DFT results

Calculations on Ge3Y5 (P6_3/mcm, No. 193) (at p = 1.5 GPa) with GGA-PBEsol yield a volume of 23.8 Å³ per atom.

With r²SCAN, we obtain for AuMgP (P6_3/mmc, No. 194) an energy of formation of -0.32 eV per atom.

With AM05, we obtain for F5GaMg (P-1, No. 2) (remark: without LO-TO splitting) a top optical phonon of 859 cm⁻¹.

Calculations on BiGaO6W (P312, No. 149) with HSE yield a shear modulus (Hill average) of 65.54 GPa, a Young's modulus (Hill average) of 172.0 GPa, an elastic constant C11 of 283.7 GPa, an elastic constant C12 of 135.3 GPa, an elastic constant C13 of 101.0 GPa and an elastic constant C33 of 180.7 GPa.

Calculations on Cl6KNiRh (P312, No. 149) with PBEsol+SOC yield a net moment of 0.22 μB per atom.

Calculations on AgBr2Cs (P4/nmm, No. 129) with PET-OMAD-S (machine-learned potential) yield an energy of formation of -1.17 eV per atom.

Calculations on Co4FePd2Pt3 (Pmm2, No. 25) with GGA-PBEsol yield a net moment of 1.20 μB per atom.

With mBEEF, we obtain for CuGa4MnSe8 (R3m, No. 160) a net moment of 0.28 μB per atom.